compound; space group; case; functional; result
ordered Hf0.5Zr0.5O2; I41/a, no. 88; -; LAK; calculated band gap E_g 5.0 eV
Ga3Al2As2Sb3; Cm; neutral Al vacancy (next to 3 As and 1 Sb), 30-atom cell, from the pure elements; PET-OMat-S (machine-learned potential); defect formation energy 2.9 eV